Calculated properties

Calculations on Pb2ScBiO6 (R-3) (+0.75% uniaxial strain along [0001]) with LDA yield a calculated smallest direct gap of 1.413 eV.
Calculations on Ag1 Cu2 Li1 Se4 Zr1 (P4̄2m) with DD-RSH-CAM yield a calculated smallest direct gap of 3.315 eV.
With r2SCAN+D3(BJ), we obtain for Al1 Ga7 Se5 Te3 (P3m1) a calculated smallest direct gap of 1.019 eV.
Calculations on H2 La1 O4 Yb1 (Pm) (under biaxial strain of -0.8% in the (100) plane) with RS-DDH (remark: 4f levels left out) yield a calculated smallest direct gap of 6.335 eV and a median energy of the optical transitions of 12.42 eV.